DFT results

[r2SCAN meta-GGA] LaCo2Zn (space group R-3m): interband ε2 (3 eV) = 12, interband ε2 (5 eV) = 4.9
[r2SCAN meta-GGA] Al4Ir3Fe (space group P4/mmm): interband ε2 (0.5 eV) = 22, interband ε2 (0.75 eV) = 12, interband ε2 (1 eV) = 12, interband ε2 (1.25 eV) = 13, interband ε2 (1.5 eV) = 16, interband ε2 (2 eV) = 15